First-principles data

We ran DFT-r2SCAN on PtSi29N40 (space group P1, triclinic) and found that its shear modulus is 121 GPa and its modulus of elasticity is 311 GPa.
When sodium tetrachloroindate (space group C2/m, monoclinic) is calculated with r2SCAN+rVV10, the shear modulus is 9 GPa and the modulus of elasticity is 24 GPa.
We ran DFT-r2SCAN on intermetallic Co3Pd2 (space group I4/mmm, tetragonal) and found that its shear modulus is 49 GPa and its modulus of elasticity is 134 GPa.
When SbAsTe3 (space group C2/m, monoclinic) is calculated with r2SCAN+rVV10, the shear modulus is 19 GPa and the modulus of elasticity is 46 GPa.
When ordered Sr0.25Ca0.75O (space group R-3m, rhombohedral) is calculated with DFT-r2SCAN, the shear modulus is 74 GPa and the modulus of elasticity is 182 GPa.
We ran DFT-r2SCAN on the scandium manganese silicide ScMnSi2 (space group Pbam, orthorhombic) and found that its shear modulus is 95 GPa and its modulus of elasticity is 220 GPa.
We ran DFT-r2SCAN on the magnesium aluminum silicide Mg17Al11Si (space group Cm, monoclinic) and found that its shear modulus is 27 GPa and its modulus of elasticity is 70 GPa.
When the scandium zirconium nitride Sc4ZrN5 (space group I4/mmm, tetragonal) is calculated with DFT-r2SCAN, the shear modulus is 174 GPa and the modulus of elasticity is 414 GPa.
We ran r2SCAN+U+rVV10 on MoBrCl3 (space group P-1, triclinic) and found that its shear modulus is 9 GPa and its modulus of elasticity is 23 GPa.
When CuPt-ordered Ga2AsP (space group R3m) is calculated with DFT-r2SCAN, the shear modulus is 52 GPa and the modulus of elasticity is 129 GPa.
We ran DFT-r2SCAN on the yttrium cobalt tungsten oxide Y16CoW7O48 (space group P1, triclinic) and found that its shear modulus is 66 GPa and its modulus of elasticity is 172 GPa.
We ran DFT-r2SCAN on tungstic oxide (space group P4/nmm, tetragonal) and found that its shear modulus is 98 GPa and its modulus of elasticity is 245 GPa.
We ran DFT-r2SCAN on the molybdenum selenide MoSe (space group P6_3/m, hexagonal) and found that its shear modulus is 13 GPa and its modulus of elasticity is 34 GPa.
We ran DFT-r2SCAN on the iron titanium oxide Fe7Ti3O15 (space group Cc, monoclinic) and found that its shear modulus is 78 GPa and its modulus of elasticity is 206 GPa.
We ran r2SCAN+rVV10 on the lead magnesium fluoride PbMgF4 (space group Cmc2_1, orthorhombic) and found that its shear modulus is 29 GPa and its modulus of elasticity is 78 GPa.
We ran DFT-r2SCAN on CaAl2S4 (space group Fddd) and found that its shear modulus is 27 GPa and its modulus of elasticity is 68 GPa.